r2SCAN gives Co at the Ga position in monoclinic GaInO₄Zn in P2/m (ordered cation arrangement, net magnetization 3 μB (q = +1), 4 μB (q = 0)) (remark: the spin is unsure; this method missed its lab check) a (0/+1) charge transition level above the VBM of 0.25 eV and a (0/+1) charge transition level below the CBM of 1.54 eV.

r²SCAN on HSE06 geometries predicts that a complex of Ge at the Si position and C at the Si position in α-quartz O₂Si in P3₂21 (charge +1, spin 1/2, about C1 symmetry, nucleus: Ge with 4 O at 1.71 to 1.82 Å, part of the defect, 4.14 Å from the atom with the most spin) has a nuclear quadrupole coupling constant CQ of ⁷³Ge of -55.0 MHz and a Voronoi spin population of the atom of 0.000 electrons.